Calculated properties

Compound	Symmetry	System	Theory	Remark	Surface energy [J/m2]	experiment
Cd3ZnSe2Te2	Cm	(010) face, 4.4 Å film	rSCAN	doubtful: it includes the strain energy of another functional's geometry	0.23	-
hexagonal gallium phosphide	-	(10-10) face, 13.3 Å film	PW91	-	0.64	GaP (F-43m): surface energy = 1.5 J/m² (single crystal, (110) face, indentation bend fracture)
ordered Hf0.5Ti0.5O2	I41/amd	(110) face, 9.5 Å film	PBEsol	-	0.98	-
CoAgAl	P3m1	(11-20) surface, 4.2 Å film	PBEsol	doubtful: it includes the strain energy of another functional's geometry	1.71	-
scandium(III) sulfide	C2/m	(010) face, 5.5 Å film	PET-OMat-S (machine-learned potential)	-	0.53	-
manganese pyrovanadate	C2/m	(110) face, 10.0 Å film	PBEsol	-	0.62	-
hexagonal InGaO3	P63/mmc	(10-10) surface, 8.6 Å film	PBEsol	-	1.01	-
ordered Ga0.25Al0.75N	P3m1	(11-20) face, 7.9 Å film	PBE	-	2.06	-
CsCl-type IrGa	-	(110) face, 8.7 Å film	PET-OMat-S (machine-learned potential)	-	1.11	-
Fe2CoNi	I-4m2	(100) surface, 7.0 Å film	PET-OMat-S (machine-learned potential)	-	2.44	-
Cr3S4-type tricobalt tetraselenide	-	(001) face, 5.3 Å film	PBEsol	-	0.96	-
Ni3Sn4	C2/m	(001) face, 10.2 Å film	PET-OMat-S (machine-learned potential)	-	0.84	-